Calculated properties

[GFN1-xTB (tight binding)] HfTi3S8 (Cm) (remark: doubtful: it relaxed to a cell whose proportions differ from the given one's by over 8%): harmonic mean of the directional hole effective masses = 0.455 m₀